Computed values

Crystal, Symmetry, Case, Method, Remark, Result, observed
calcium selenate (CaSeO4), Cmce, "point defect F_O (site 1 of 3), substituted fraction x = 1/16", optB88-vdW, -, total spin magnetic moment of the cell 1 μ_B; max. atomic spin moment ms 0.255 μ_B, -
GaAlAs2, P-3m1, -, HSE06 hybrid DFT, -, density of states within about 0.2 eV of the Fermi energy 0.273 states/eV per atom; average electron speed at the Fermi level 7.459 10⁵ m/s, -
Pt4GaSn, P4/mmm, "(101) surface, 3.4 Å film", HSE06 hybrid DFT, -, work function 5.10 eV, -
PdNi3In6, P3m1, "(11-20) face, 6.6 Å thick film", SevenNet-0 (machine-learned potential), -, specific surface energy 0.62 J m-2, -
molybdenum mononitride (MoN), P63/mmc, "neutral point defect v_Mo (site 2 of 2), 32-atom supercell", DFT-LDA, -, density of states within about 0.4 eV of the Fermi energy 0.403 states/eV per atom, -
Cs6K4AgAuBi4, C2/m, -, DFT (PBEsol), -, ΔEf -0.41 eV per atom, -
MgZn7S7Se, P3m1, "Br substituting for S (site 6 of 7), 1 in 21", DFT (PBEsol), -, ΔE_sub 1.92 eV, -
WCr, Pm-3m, "(110) face, 8.5 Å thick film", HSE06 hybrid DFT, -, work function 4.91 eV, -
keatite (SiO2), P43212, -, r2SCAN meta-GGA, -, theoretical largest energy gap near the Fermi level 6.369 eV; theoretical gap between the highest occupied and lowest unoccupied levels 6.369 eV, SiO2 (phase not stated): band gap 9.0 eV (indirect)
CaIr2SiGe, P4/nmm, "(100) face, 4.1 Å thick film", DFT-LDA, doubtful: it includes the strain energy of another functional's geometry, specific surface energy 1.60 J m-2, -
Mg2ScBiO6, R3, -, DFT (PBEsol), -, theoretical largest energy gap near the Fermi level 2.029 eV; theoretical gap between the highest occupied and lowest unoccupied levels 2.029 eV, -
triiron aluminide (Fe3Al), Cmcm, -, DFT (PBEsol), -, cell volume per atom 11.6 Å³ per atom, -
TiTaCN, R3m, "neutral C vacancy, 28-atom cell", r2SCAN meta-GGA, -, average outward breathing displacement of the defect's nearest neighbours 0.100 Å; maximum change in position of a host atom 0.148 Å, -
IrNi3Si4, R3, "neutral point defect v_Ir, 32-atom supercell", mTASK, -, density of states within about 0.4 eV of the Fermi energy 0.281 states/eV per atom, -
TiSn3S6Se2, C2, "point defect I_Se, substituted fraction x = 1/4", r2SCAN meta-GGA, -, ΔE_sub -0.13 eV, -
LaAuAl, Imm2, "neutral point defect La_Au, 24-atom supercell", HISS, -, density of states within about 0.4 eV of the Fermi energy 0.535 states/eV per atom, -
Rh2In2Sn, P4/mbm, -, v2-sregTM, -, density of states within about 0.2 eV of the Fermi energy 0.457 states/eV per atom, -
InGa2Al4N7, R3m, "point defect Se_N (site 5 of 7), substituted fraction x = 1/21", HSE06 hybrid DFT, -, theoretical largest energy gap near the Fermi level 1.350 eV; theoretical gap between the highest occupied and lowest unoccupied levels 0.000 eV, -
Ti2NbIn, P4/mmm, "neutral point defect v_Ti, pure-element reservoirs, 32-atom supercell", DFT (PBEsol), -, formation energy E_f 2.55 eV, -
alpha-chromium, -, "(311) face, 4.7 Å thick film", r2SCAN meta-GGA, doubtful, magnetization M 0.45 μB per atom, -
padmaite (PdBiSe), -, -, DFT (PBEsol), -, ΔEf -0.40 eV per atom, -
Sr5Pd2Ag, Fmmm, "neutral point defect Sr_i, 32-atom supercell", HSE06 hybrid DFT, -, density of states within about 0.4 eV of the Fermi energy 0.532 states/eV per atom, -
La6ZnBi2, P-62m, -, HSE06 hybrid DFT, -, density of states within about 0.4 eV of the Fermi energy 1.082 states/eV per atom, -
BaSrAl2, Cmcm, "(110) face, 13.1 Å thick film", WC, doubtful: it includes the strain energy of another functional's geometry, specific surface energy 0.65 J m-2, -
rock-salt yttrium nitride, Fm-3m, "point defect Re_Y, substituted fraction x = 1/16", r2SCAN meta-GGA, -, total spin magnetic moment of the cell 2 μ_B, -
CaMgSi2P4, I-4, "(100) surface, 9.5 Å film", HSE06 hybrid DFT, -, theoretical energy band gap 1.28 eV, -
TlFeBr4, Pnna, "(001) face, 5.1 Å thick film", HISS, not the ground state, theoretical energy band gap 3.59 eV, -
Al2PAs, R3, "point defect Ge_Al (site 3 of 4), substituted fraction x = 1/16", HISS, -, total spin magnetic moment of the cell 1 μ_B; max. atomic spin moment ms 0.114 μ_B, -
Mo3ReS4Se4, Imm2, "point defect Sc_Mo (next to 4 S and 2 Se), substituted fraction x = 1/6", SevenNet-l3i5 (machine-learned potential), doubtful: it includes the strain energy of another functional's geometry, ΔE_sub -0.71 eV, -
YAuO2, R-3m, -, r2SCAN meta-GGA, -, cell volume per atom 16.5 Å³ per atom, -
FrK2AgAu2Bi2, C2/m, -, HSE06 hybrid DFT, -, average distance between Au and its 2 nearest neighbours 2.755 Å; average distance between Ag and its 2 nearest neighbours 2.808 Å, -
Sc5Rh4Sn, P4/mmm, "(110) face, 6.7 Å thick film", r2SCAN meta-GGA, -, density of states within about 0.2 eV of the Fermi energy 0.619 states/eV per atom, -